{"formula": "amorphous indium gallium zinc oxide with an atomic ratio of In:Ga:Zn = 1:1:2", "case": "O atom (bonded to 1 In and 2 Ga; 2.79 Å from the defect) at an O vacancy (charge 0; the missing O was bonded to 2 Ga and 1 Zn; nearest metals Ga at 1.5 Å, Ga at 1.8 Å, Ga at 3.2 Å, Zn at 3.3 Å and Zn at 3.4 Å)", "xc": "HSE06 on r2SCAN geometries", "remark": "such values missed their lab check; a learned potential made the glass; includes a lasting rearrangement of the glass", "¹⁷O quadrupole coupling constant (C_Q) [MHz]": 6.27}
{"formula": "zincite (zinc oxide)", "case": "Zn vacancy complexed with a substitutional Cu impurity at the Zn site, charge 0, spin 3/2, about C1 symmetry, nucleus: Zn with 4 O at 1.94 to 2.00 Å, 5.63 Å from the atom with the most spin", "xc": "r2SCAN on HSE06 geometries", "remark": "another electronic state than HSE06's; sensitive to the k-mesh", "CQ(⁶⁷Zn) [MHz]": 13.9, "atomic spin population (Voronoi partitioning) [electrons]": 0.009}
{"formula": "amorphous indium gallium zinc oxide with an atomic ratio of In:Ga:Zn = 3:2:1", "case": "O atom (neighbours Zn at 2.01 Å (which has 4 O), In at 2.14 Å (6 O), In at 2.16 Å (5 O), Ga at 2.32 Å (4 O); 2.41 Å from the defect) at an O vacancy (charge +1; the missing O was bonded to 1 In, 1 Ga and 2 Zn; nearest metals Ga at 1.9 Å, Zn at 2.2 Å, Zn at 2.2 Å, In at 2.4 Å and In at 3.5 Å)", "xc": "HSE06 on r2SCAN geometries", "remark": "a learned potential made the glass; it may ionize in a larger cell; this form is never the stable one in HSE06", "s-projected atomic spin population (PAW sphere) [electrons]": 0.010, "p-orbital spin population in the atom's PAW sphere [electrons]": 0.083}
{"formula": "titanium disilicide", "sg": "Cmcm", "case": "isolated 0.9 nm thick (010) slab, 6 atomic layers, both faces Si-terminated and cut 1.99 Å above the next Ti layer", "xc": "RPBE on rescaled r2SCAN geometries", "remark": "not checked against measurements", "formation energy per atom relative to the bulk compound at 0 K (chemical potential of excess atoms taken from silicon in the diamond structure) [eV per atom]": 0.328, "0 K surface excess energy per nominal area with a diamond-cubic silicon reservoir for off-stoichiometric atoms [J/m²]": 1.64}
{"formula": "indium gallium zinc oxide", "sg": "R3m", "case": "substitutional Sb impurity at the Zn site, ordered model, charge +1, no free-carrier scattering, 1e20 defects/cm³, averaged over directions", "xc": "r2SCAN + T-matrix and Boltzmann transport", "remark": "this method missed its lab check on dopants that give free carriers; the defect's scattering is probably a little low; the real, disordered material conducts heat much less well", "lattice thermal conductivity (LTC) at T = 200 K [W/(m·K)]": 17.7, "lattice thermal conductivity (LTC) at T = 400 K [W/(m·K)]": 9.84, "lattice thermal conductivity (LTC) at T = 600 K [W/(m·K)]": 7.03}
{"formula": "clean Ru(0001)", "case": "reaction HfCp(NMe2)3 → Hf(C5H5)(NMe2)2* + NMe2* (HfCp(NMe2)3 = (cyclopentadienyl)tris(dimethylamido)hafnium) at a full inhibitor layer of methanesulfonic acid (bound by MeSO3H → CH3SO3* + ½ H2; 5.7 per nm²), 1.57 nm² cell", "xc": "rev-vdW-DF2//r2SCAN+rVV10", "remark": "not checked against measurements; a structure isn't fully relaxed; an inhibitor lifts off the surface, over an unknown barrier; from a constrained structure, not a true saddle; includes a rearrangement of the surface; its electronic state is in doubt; the inhibitors move aside, over an unknown barrier", "TS energy relative to separated reactants [eV]": 3.74, "activation energy from the adsorbed state [eV]": 4.38, "inhibitor-induced shift in transition-state energy (inhibited minus uninhibited surface, each at its best site) [eV]": 5.52}
{"formula": "hydroxylated monoclinic HfO2(001), with 7.6 bridging OH per nm²", "case": "reaction O-H* + WF6 → O-WF5* + HF (first ligand exchange), 1.06 nm² cell", "xc": "rev-vdW-DF2//r2SCAN+rVV10", "remark": "not checked against measurements", "adsorption energy E_ads of the reactant (negative = exothermic) [eV]": -1.17, "reaction energy from separated reactants to separated products at the most favorable site found [eV]": -1.03}
{"formula": "terbium-doped Hf0.5Zr0.5O2 in the polar Pca2_1 phase, Tb on 12.5% of cation sites with compensating V_O on 3.12% of O sites", "case": "stress-free, one quasi-random Hf14Zr14Tb4O62 cell", "xc": "r2SCAN+rVV10", "remark": "not checked against measurements", "direction-averaged optical permittivity": 4.75}
{"formula": "Ru2 Si1", "sg": "Pnma", "case": "0.2 at.% excess Si", "xc": "RPBE + dilute-defect thermodynamics", "remark": "the same calculation in r2SCAN missed its lab check on diffusion in compounds; a lower path may exist", "total effective activation energy Qa for diffusion parallel to the a axis by the Ru antisite/vacancy defect pair at 300 °C, sum of formation and migration terms [eV]": 8.12, "total effective activation energy Qa for diffusion parallel to the a axis by the Si antisite/vacancy defect pair at 300 °C, sum of formation and migration terms [eV]": 2.18, "total effective activation energy along a for diffusion by vacancy pairs (divacancies) at 300 °C, formation plus migration [eV]": 5.49, "effective activation energy for Ru interstitial-mediated diffusion along the a axis at 300 °C (formation + migration) [eV]": 4.82, "effective activation energy for Si interstitial-mediated diffusion along the a axis at 300 °C (formation + migration) [eV]": 3.07}
{"formula": "reaction Ir(acac)(CO)2* + O* → Ir(CH3C(O)CC(CH3)O)(CO)2* + OH* on Ir(111)", "case": "acac: acetylacetonate", "xc": "RPBE//rev-vdW-DF2", "transition-state energy relative to the separately adsorbed reactants [eV]": 2.12}
{"formula": "O vacancy in amorphous In–Ga–Zn–O with a cation ratio In:Ga:Zn of 1:2:1", "case": "mean over samples, Fermi level at the conduction band minimum, against ½O2", "xc": "HSE06", "remark": "a learned potential made the glass; not checked against measurements", "formation energy of the most stable site plus percolation barrier for migration, charge +2 [eV]": 3.95}
{"formula": "P-substituted SiGe (F-43m, 1.56% P occupancy on the Ge site, 3.7×10²⁰ cm⁻³)", "case": "ordered alloy, periodic array of neutral dopants, at the undoped r2SCAN lattice, no spin-orbit coupling", "xc": "TASK on r2SCAN geometries", "remark": "not checked against measurements", "Fermi energy measured from the bottom of the conduction band for rigid filling of the undoped host bands with as many electrons [eV]": 0.148, "g(EF) of the undoped host in the rigid-band model at equal electron concentration [per eV per cm³]": 3.6e+21}